{"formula": "Ag substituting for one Co atom at a depth of 4.1 Å in Al/Co-terminated CoAl(110)", "xc": "r²SCAN+rVV10 on rescaled rev-vdW-DF2 geometries", "remark": "the same calculation in rev-vdW-DF2 missed its lab check on pure metals; the slab may have a lower magnetic state", "ΔE for host + Ag(s) → host with Ag replacing one Co + Co(s, ferromagnetic) [eV]": 2.12}
{"formula": "single boron atom substituted into the copper lattice 4.1 Å beneath the (111) face", "xc": "BEEF-vdW on rescaled rev-vdW-DF2 geometries", "remark": "the same calculation in rev-vdW-DF2 missed its lab check on pure metals", "substitution energy of B for Cu (B referenced to gas-phase BH3 minus 3/2 H2, Cu to solid Cu) [eV]": 1.03}
{"formula": "Br in place of one Ni atom in the top plane of the ferromagnetic Ni(111) surface", "case": "off-site relaxation of Br", "xc": "RPBE on rescaled rev-vdW-DF2 geometries", "remark": "the same calculation in rev-vdW-DF2 missed its lab check on pure metals", "formation energy of substitutional Br on the Ni site, with μ_Br from gas-phase HBr − ½ H2 and μ_Ni from ferromagnetic bulk Ni [eV]": -0.26, "solute segregation energy (zero at the corresponding site 4.0 Å deep, negative where this site is more stable) [eV]": -3.51}
{"formula": "one sulfur atom substituting for silicon in the uppermost plane of the silicon-terminated (112) face of tetragonal WSi2", "case": "off-site relaxation of S", "xc": "BEEF-vdW on rescaled rev-vdW-DF2 geometries", "remark": "the same calculation in rev-vdW-DF2 missed its lab check on pure metals", "substitution energy of S for Si (S referenced to gas-phase H2S minus H2, Si to solid Si) [eV]": -0.57, "solute segregation energy (zero at the corresponding site 4.4 Å deep, negative where this site is more stable) [eV]": -1.84}
{"formula": "O_Si defect 3.1 Å beneath the Ni-terminated (100) surface of δ-Ni2Si", "case": "oxygen atom shifts off its nominal site on relaxing, crystal axes b < a < c", "xc": "RPBE on rescaled rev-vdW-DF2 geometries", "remark": "the same calculation in rev-vdW-DF2 missed its lab check on pure metals; the clean slab may be magnetic", "substitution energy of O for Si (O referenced to gas-phase H2O minus H2, Si to solid Si) [eV]": 4.11}
{"formula": "Mg-doped stepped Mo(321) (one dopant atom on the Mo site 0.7 Å below the surface)", "xc": "BEEF-vdW on rescaled rev-vdW-DF2 geometries", "remark": "the same calculation in rev-vdW-DF2 missed its lab check on pure metals", "formation energy of substitutional Mg on the Mo site (referenced to the elemental solids) [eV]": -0.37, "solute segregation energy (zero at the corresponding site 4.0 Å deep, negative where this site is more stable) [eV]": -1.15}
{"formula": "Ga in place of one Si atom in the top plane of the Si-terminated MnP-type RhSi(011) surface", "case": "c > a > b cell setting", "xc": "rev-vdW-DF2", "remark": "this method missed its lab check on pure metals", "substitution energy of Ga for Si (Ga referenced to gas-phase GaH3 minus 3/2 H2, Si to solid Si) [eV]": -1.37, "solute segregation energy (zero at the corresponding site 4.2 Å deep, negative where this site is more stable) [eV]": -0.58}
{"formula": "Al-terminated RuAl(100) slab with B substituted at one Al site 5.8 Å below the surface", "xc": "BEEF-vdW on rescaled rev-vdW-DF2 geometries", "remark": "the same calculation in rev-vdW-DF2 missed its lab check on pure metals", "substitution energy of B for Al (B referenced to gas-phase BH3 minus 3/2 H2, Al to solid Al) [eV]": 1.29}
{"formula": "Al substituting for one Zr atom at a depth of 1.1 Å in Si-terminated ZrSi2(021)", "case": "axes c < a < b", "xc": "BEEF-vdW on rescaled rev-vdW-DF2 geometries", "remark": "the same calculation in rev-vdW-DF2 missed its lab check on pure metals", "formation energy of substitutional Al on the Zr site (referenced to the elemental solids) [eV]": 2.68}
{"formula": "Re on Ti's site in amorphous Ti42C17N41", "case": "mean over sites", "xc": "r²SCAN", "remark": "not checked against measurements; a learned potential made the glass", "E_sub with μ_Re and μ_Ti set to the bulk elements [eV]": 3.45}
{"formula": "single antimony atom substituted into the tungsten lattice 1.5 Å beneath the (100) face", "xc": "r²SCAN+rVV10 on rescaled rev-vdW-DF2 geometries", "remark": "the same calculation in rev-vdW-DF2 missed its lab check on pure metals", "substitution energy of Sb for W (Sb referenced to gas-phase SbH3 minus 3/2 H2, W to solid W) [eV]": 0.47, "solute segregation energy (zero at the corresponding site 4.6 Å deep, negative where this site is more stable) [eV]": -0.69}
{"formula": "Si-terminated IrSi(011) slab with I substituted at one Si site 4.5 Å below the surface", "case": "c > a > b cell setting", "xc": "BEEF-vdW on rescaled rev-vdW-DF2 geometries", "remark": "the same calculation in rev-vdW-DF2 missed its lab check on pure metals; a whole plane shifted sideways, so it may depend on the slab's size", "formation energy of substitutional I on the Si site relative to HI(g) − 1/2 H2(g) and Si(s) [eV]": 3.63}
{"formula": "Al substituting for one Si atom at a depth of 0.3 Å in Ni/Si-terminated NiSi(111)", "case": "c > a > b cell setting", "xc": "r²SCAN+rVV10 on rescaled rev-vdW-DF2 geometries", "remark": "the same calculation in rev-vdW-DF2 missed its lab check on pure metals", "formation energy of substitutional Al on the Si site (referenced to the elemental solids) [eV]": -0.14, "solute segregation energy (zero at the corresponding site 4.9 Å deep, negative where this site is more stable) [eV]": -0.08}
{"formula": "Mo in place of one Ru atom 4.4 Å below the Ru(10-11) surface", "xc": "RPBE on rescaled rev-vdW-DF2 geometries", "remark": "the same calculation in rev-vdW-DF2 missed its lab check on pure metals", "formation energy of substitutional Mo on the Ru site (referenced to the elemental solids) [eV]": -0.26}
{"formula": "Hf-doped stepped Rh(211) (one dopant atom on the Rh site 4.5 Å below the surface)", "xc": "RPBE on rescaled rev-vdW-DF2 geometries", "remark": "the same calculation in rev-vdW-DF2 missed its lab check on pure metals", "formation energy of substitutional Hf on the Rh site (referenced to the elemental solids) [eV]": -2.20}
{"formula": "N substituting for one Ni atom at a depth of 0.7 Å in Si-terminated NiSi2(111)", "case": "off-site relaxation of N", "xc": "rev-vdW-DF2", "remark": "this method missed its lab check on pure metals", "substitution energy of N for Ni (N referenced to gas-phase NH3 minus 3/2 H2, Ni to ferromagnetic bulk Ni) [eV]": 2.61}